Computed values

## Ge (P6₃/mmc), I1 stacking fault on (0001)
r2SCAN meta-GGA results
expansion normal to the fault plane: -0.028 Å

## InP (F-43m), antiphase boundary on (110), after sliding sideways from the ideal structure, with 10×10²⁰ free electrons per cm³
r2SCAN meta-GGA results
expansion normal to the fault plane: -0.029 Å

## ZnO (P6₃mc), I1 stacking fault on (0001), p = 2×10²⁰ cm⁻³
r2SCAN meta-GGA results
expansion normal to the fault plane: 0.01 Å

## GaP (F-43m), extrinsic stacking fault on (111)
r2SCAN meta-GGA results
expansion normal to the fault plane: 0.031 Å
electron potential energy discontinuity at the fault, positive if higher on the cation-face side: -0.010 eV

## GaN (P6₃mc), inversion domain boundary of the type IDB* on (10-10), normal strain of +3% across the plane (positive = tensile), σ⊥ held at the resulting value and its work included
r2SCAN meta-GGA results
expansion normal to the fault plane: 0.053 Å